DFT results

Compound & System & Functional & Remark & Minimum energy thermochemically required for the reaction at 0 K [eV] \\
\hline
gas-phase dissociative ionization e⁻ + 1-C4F8 → CF3CF2CFCF + F⁺ + 2 e⁻ & parent molecule: octafluoro-1-butene & B2GP-PLYP-D3(BJ)//ωB97X-D3(BJ) & this method's mean absolute error is over its lab check's limit & 22.73 \\
gas-phase dissociative ionization e⁻ + AlCl2(dmae) → AlCl2⁺ + dmae + 2 e⁻ & dmae: 2-dimethylaminoethoxo & PBE0-D3(BJ)//ωB97X-D3(BJ) & not checked against measurements & 13.74 \\
gas-phase electron-impact dissociative ionization VOF + e⁻ → F⁺ + VO + 2e⁻ & - & CCSD(T)//ωB97X-D3(BJ) & not checked against measurements; some of this molecule's thresholds have a large triples correction & 23.07 \\
gas-phase electron-impact dissociative ionization AlH(AsH$_{3}$) + e⁻ → AsH$_{3}$⁺ + AlH + 2e⁻ & - & CCSD(T)//ωB97X-D3(BJ) & not checked against measurements; the neutral has a lower form & 9.84 \\
gas-phase dissociative ionization e⁻ + AlF3(OMe2) → AlF3 + Me2O⁺ + 2 e⁻ & - & B2GP-PLYP-D3(BJ)//ωB97X-D3(BJ) & not checked against measurements & 11.36 \\
gas-phase ion-pair formation e⁻ + GaMe2(SH) → GaMe(SH)⁺ + CH3⁻ + e⁻ & - & PBE0-D3(BJ)//ωB97X-D3(BJ) & not checked against measurements & 9.78 \\
gas-phase dissociative electron attachment e⁻ + BEt3 → BEt2 + C2H5⁻ & - & B2GP-PLYP-D3(BJ)//ωB97X-D3(BJ) & not checked against measurements & 4.49 \\
gas-phase ion-pair formation e⁻ + Si(allyl)F3 → Si(allyl)F2⁺ + F⁻ + e⁻ & - & B2GP-PLYP-D3(BJ)//ωB97X-D3(BJ) & not checked against measurements & 10.83 \\
gas-phase dissociative electron attachment e⁻ + HfCpH → HfH + Cp⁻ & - & CCSD(T)//ωB97X-D3(BJ) & not checked against measurements; a ground state's spin is unsure; a structure keeps a stray imaginary mode & 2.69 \\
gas-phase dissociative electron attachment e⁻ + NHEt → NEt⁻ + H & parent molecule: ethylaminyl radical & B2GP-PLYP-D3(BJ)//ωB97X-D3(BJ) & not checked against measurements & 3.36 \\
gas-phase dissociative ionization e⁻ + Ru(CO)(PMe3) → Ru(CO) + PMe3⁺ + 2 e⁻ & - & ωB97M-V//ωB97X-D3(BJ) & not checked against measurements; a ground state's spin is unsure & 9.36 \\
electron-induced ion-pair dissociation of gaseous NbF$_{5}$(CO) into CO⁺ and NbF$_{5}$⁻ & - & B2GP-PLYP-D3(BJ)//ωB97X-D3(BJ) & not checked against measurements & 12.54 \\
gas-phase ion-pair formation e⁻ + Pt(CO)2(NCMe) → Pt(CO)2⁻ + MeCN⁺ + e⁻ & NCMe: acetonitrile & ωB97M-V//ωB97X-D3(BJ) & not checked against measurements & 11.40 \\
polar dissociation of an isolated CH$_{2}$(SiH$_{3}$)$_{2}$ molecule by electron impact to isomerized SiH$_{3}$CH$_{2}$SiH$_{2}$⁺ and H⁻ & parent molecule: 1,3-disilapropane & CCSD(T)//ωB97X-D3(BJ) & not checked against measurements & 9.84 \\
gas-phase dissociative electron attachment e⁻ + SiMe2(NiPr2) → SiMe(NiPr2) + CH3⁻ & - & ωB97M-V//ωB97X-D3(BJ) & not checked against measurements & 1.91 \\
Br-atom loss on electron ionization of gaseous ReBr$_{5}$ (products: ReBr$_{4}$⁺ + Br + 2 e⁻) & - & B2GP-PLYP-D3(BJ)//ωB97X-D3(BJ) & not checked against measurements & 9.88 \\
fragmentation of gaseous Ir(NH$_{2}$) into Ir⁻ and NH$_{2}$ upon electron attachment & - & B2GP-PLYP-D3(BJ)//ωB97X-D3(BJ) & not checked against measurements & 1.60 \\
O⁻ production by DEA to gas-phase SbO(OH) with Sb(OH) as the neutral fragment & - & B2GP-PLYP-D3(BJ)//ωB97X-D3(BJ) & not checked against measurements & 3.47 \\
the gas-phase dissociative ionization e⁻ + VBr2 → VBr⁺ + Br + 2 e⁻ & - & CCSD(T)//ωB97X-D3(BJ) & not checked against measurements & 11.62 \\
Br-loss channel forming Mn(CO)4⁻ in DEA to gaseous MnBr(CO)4 & - & r²SCAN-D4//ωB97X-D3(BJ) & not checked against measurements; the double hybrid and the other functionals disagree & 0.83 \\
gas-phase electron-impact dissociative ionization VCl$_{3}$(NCO) + e⁻ → NCO⁺ + VCl$_{3}$ + 2e⁻ & - & ωB97M-V//ωB97X-D3(BJ) & not checked against measurements & 14.65 \\
the gas-phase ion-pair formation e⁻ + TMCTS → C3H13O4Si4⁺ (SMILES C[SiH]1O[SiH]O[SiH](C)O[SiH](C)O1) (rearranged) + CH3⁻ + e⁻ & parent molecule: 2,4,6,8-tetramethylcyclotetrasiloxane & PBE0-D3(BJ)//ωB97X-D3(BJ) & not checked against measurements & 9.55 \\
the gas-phase dissociative electron attachment e⁻ + HfCp(OMe) → Hf(OMe) + Cp⁻ & - & PBE0-D3(BJ)//ωB97X-D3(BJ) & not checked against measurements & 2.56 \\
gas-phase electron-impact dissociative ionization Cr(CO)$_{4}$ + e⁻ → CO⁺ + Cr(CO)$_{3}$ + 2e⁻ & - & r²SCAN-D4//ωB97X-D3(BJ) & the double hybrid and the other functionals disagree; a ground state's spin is unsure & 15.81 \\